compound; symmetry; functional; average volume per atom [Å³/atom]
Ca2OCl2; R-3m; r2SCAN+rVV10; 20.8
Y2Mg4C3Se; P21/m; r²SCAN; 17.7